r2SCAN+D3(BJ) predicts that zinc scandium tin nitride (ZnSc2SnN4) [I-4] has a mean electronic relative permittivity of 6.185, a long-wavelength refractive index (mean over directions) of 2.487 and a birefringence (extraordinary less ordinary index) of 0.003. SevenNet-l3i5 (machine-learned potential) gives HfMnPt2 [I4/mmm] a shear modulus (Hill average) of 29.19 GPa, a Young's modulus (Hill average) of 82.04 GPa, an elastic constant C11 of 175.1 GPa, an elastic constant C12 of 97.20 GPa, an elastic constant C13 of 145.2 GPa and an elastic constant C33 of 257.6 GPa. HSE06 gives Heusler ZrPd2Al [Fm-3m] (+3% biaxial strain in the (001) plane, other dimensions held) (remark: doubtful: the k-mesh, or the interpolation on it, may be too coarse) a density of states within about 0.2 eV of the Fermi level of 0.544 states/eV per atom. PET-MAD-S 1.6 (machine-learned potential) predicts that aluminum niobate [I41md] has a lowest optical phonon at the zone centre (negative if imaginary) of 91.43 cm⁻¹. PBEsol predicts that scandium cobalt rhodium silicide (ScCoRhSi2) [I-4m2] has a bulk modulus of 174 GPa. r2SCAN gives lanthanum lutetium oxide (LaLu3O6) [Pmn21] (+1% biaxial strain in the (100) plane) an energy relative to the unstrained cell of 2.303 meV/atom and a mean in-plane stress, positive in tension of 2.817 GPa. HSE06 gives orthorhombic platinum silicide (+3% biaxial strain in the (100) plane) a lowest optical phonon at the zone centre (negative if imaginary) of -33.72 cm⁻¹. PBEsol predicts that ScZrIn6 intermetallic [P4/mmm] has a bulk modulus of 75 GPa. PBEsol predicts that Al2PSb [C2/m] has a density of states within about 0.2 eV of the Fermi level of 0.366 states/eV per atom and a mean Fermi velocity of 8.739 10⁵ m/s. r2SCAN gives AgGa2AsSe2 [I-4m2] a mean electron mass of 0.06 electron masses. LDA predicts that Y2PdSn intermetallic [Amm2] has a volume of 23.6 Å³ per atom. HSE06 predicts that Ta3MoSi2C2 [P3m1] (on the lattice of Ta3MoGa2C2) has a theoretical band gap of 0.00 eV.